DFT results

* amorphous SiO2 with 4.1 OH per nm², band of the Si-O stretch of O bonded to Hf and Si (mixed with the antisymmetric Hf-O stretch of O bonded to Hf and Si; Si-O stretch of OH bonded to Si; the lower in wavenumber of 2 such; one mode per cell) at the reacting site after the step O-H* + O-HfCl3* → (O)2HfCl2* + HCl (earlier: HfCl4 binds at O-H and loses Cl as HCl), 1.5 nm² cell: DFT (PBEsol) (remark: such values missed their lab check in r2SCAN+rVV10; one small patch, and a learned potential made the glass; the product may have lower forms) harmonic normal-mode frequency 966 1/cm
* AlN(10$\bar{1}$0) surface with each top-layer Al capped by one NH$_2$ and each top-layer N by one H, band of the twist of CH2 bonded to C and N (3 modes per cell) at the reacting site after the step N-H* + Hf(NEtMe)4 → N-Hf(NEtMe)3* + HNEtMe, cell area 0.9 nm²: rev-vdW-DF2 (remark: the product may have lower forms) intensity-weighted mean harmonic frequency 1283 1/cm
* hydroxylated monoclinic HfO$_2$($\bar{1}$11) slab carrying 2.3 bridging and 2.3 terminal OH groups per square nanometer, band of the bend of CH bonded to two C (mixed with the C-C stretch of CH bonded to two C; the 5th highest in wavenumber of 9 such; one mode per cell) at the reacting site after the step OH* + aniline → NHPh* + H2O, cell area 1.3 nm²: DFT (PBEsol) (remark: such values missed their lab check in r2SCAN+rVV10; the product may have lower forms) harmonic normal-mode frequency 1056 1/cm
* β-Si$_3$N$_4$(0001) covered with NH$_2$ (6.0 nm⁻²) and NH (6.0 nm⁻²), band of the antisymmetric N-H stretch of weakly hydrogen-bonded NH2 bonded to Si (one mode per cell) at the reacting site after the step N-H* + SiMe3Cl → N-SiMe3* + HCl, cell area 1.5 nm²: rev-vdW-DF2 (remark: such values missed their lab check in r2SCAN+rVV10; the product may have lower forms) harmonic normal-mode frequency 3510 1/cm